## kotulskite (PdTe) (space group P63/mmc), (10-10) surface
DFT (r2SCAN) results
surface energy per unit area: 0.47 J/m2

## Fe3Co4Si (space group R-3m, no. 166)
DFT (r2SCAN) results
D_calc: 7.98 g/cm³
energy relative to competing phases: 12 meV/atom
cohesive energy of the solid: 5.00 eV/atom
density of states at the Fermi energy: 0.25 per eV per atom

## ErSi (010) (space group Pnma, no. 62)
DFT (r2SCAN) results
surface energy per unit area: 1.29 J/m2

## Tm2SnTe (space group I41/amd)
DFT (r2SCAN) results
volume per atom: 28.7 Å³/atom

## melilite-type Sr2MnSi2O7
DFT (r2SCAN) results
largest local moment: 3.99 μB
saturation magnetisation μ_0M_s: 0.00 T
min(E_non-FM) − EFM: -3 meV per magnetic atom

## D03 Mn3Si
DFT (r2SCAN) results
bulk modulus B0: 194 GPa

## BaLu7W8O32 (space group P1, no. 1)
r2SCAN+U results
D_calc: 9.49 g/cm³
energy relative to competing phases: 49 meV/atom

## Cd2SnSiP4 (space group I-4)
r2SCAN, without spin-orbit coupling, over all directions results
me*: 0.17 m_0